First-principles data

When cubic magnesium hexafluorotitanate in Fm-3m, No. 225 (in the unit cell of MgHfF6) is calculated with r2SCAN0, the theoretical direct band gap is 7.836 eV.